DFT results

- 1L-MoSi2N4/1L-BiTeI: r²SCAN+rVV10 with HSE06 band edges (remark: this method failed a lab check: barrier for holes) hole barrier from the lower sheet into the upper -0.320 eV
- 1L-GeBi2Te4/1L-BiTeCl: r²SCAN+rVV10 with HSE06 band edges (remark: unreliable, as it has next to no gap; this method failed a lab check: barrier for holes) hole barrier from the lower sheet into the upper -1.791 eV
- 1L-PdS2/1L-GaSe: r²SCAN+rVV10 with HSE06 band edges (remark: this method failed a lab check: barrier for holes) hole barrier from the lower sheet into the upper -0.178 eV
- 1L-Bi2Te3/1L-ZrNI: r²SCAN+rVV10 with HSE06 band edges (remark: this method failed a lab check: barrier for holes) hole barrier from the lower sheet into the upper 0.163 eV
- 1L-BiTeI/1L-MoSe2: r²SCAN+rVV10 with HSE06 band edges (remark: this method failed a lab check: barrier for holes) hole barrier from the lower sheet into the upper 0.668 eV
- 1L-PbI2/1L-In2Se3-up: r²SCAN+rVV10 with HSE06 band edges (remark: this method failed a lab check: barrier for holes) hole barrier from the lower sheet into the upper -0.081 eV
- Bi2Se3 on SnSe2: r²SCAN+rVV10 with HSE06 band edges (remark: this method failed a lab check: barrier for holes) hole barrier from the lower sheet into the upper -0.209 eV
- 1L-ZrNI/1L-BiBrTe: r²SCAN+rVV10 with HSE06 band edges (remark: this method failed a lab check: barrier for holes) hole barrier from the lower sheet into the upper -0.444 eV
- GaTe on Bi2Te3: r²SCAN+rVV10 with HSE06 band edges (remark: this method failed a lab check: barrier for holes) hole barrier from the lower sheet into the upper 0.105 eV
- Bi2Se3 on PtSe2: r²SCAN+rVV10 with HSE06 band edges (remark: this method failed a lab check: barrier for holes) hole barrier from the lower sheet into the upper 0.381 eV
- 1L-HfSe3/1L-BiITe: r²SCAN+rVV10 with HSE06 band edges (remark: this method failed a lab check: barrier for holes) hole barrier from the lower sheet into the upper -0.016 eV
- 1L-HfSSe/1L-Bi2Te2S: r²SCAN+rVV10 with HSE06 band edges (remark: this method failed a lab check: barrier for holes) hole barrier from the lower sheet into the upper 0.557 eV
- 1L-BiTeI/1L-MoxW1−xS2 (x = 0.75): r²SCAN+rVV10 with HSE06 band edges (remark: this method failed a lab check: barrier for holes) hole barrier from the lower sheet into the upper 0.152 eV
- HfS3 on BiOI: r²SCAN+rVV10 with HSE06 band edges (remark: this method failed a lab check: barrier for holes) hole barrier from the lower sheet into the upper -0.223 eV
- 1L-Bi2Te3/1L-SnS2: r²SCAN+rVV10 with HSE06 band edges (remark: this method failed a lab check: barrier for holes) hole barrier from the lower sheet into the upper -1.672 eV
- SnS2 on BiTeBr: r²SCAN+rVV10 with HSE06 band edges (remark: this method failed a lab check: barrier for holes) hole barrier from the lower sheet into the upper 0.461 eV
- 1L-GaSe/1L-Bi2Se3: r²SCAN+rVV10 with HSE06 band edges (remark: this method failed a lab check: barrier for holes) hole barrier from the lower sheet into the upper 0.095 eV
- 1L-BiBrTe/1L-HfSe2: r²SCAN+rVV10 with HSE06 band edges (remark: this method failed a lab check: barrier for holes) hole barrier from the lower sheet into the upper -0.008 eV
- 1L-SnS/1L-PbBi2Te4: r²SCAN+rVV10 with HSE06 band edges (remark: unreliable, as it has next to no gap; this method failed a lab check: barrier for holes) hole barrier from the lower sheet into the upper -0.312 eV